{"compound": "half-Heusler YNiBi", "space_group": "F4̄3m", "system": "under an applied pressure of 2 GPa", "method": "LDA", "computed E_g^dir [eV]": 1.102}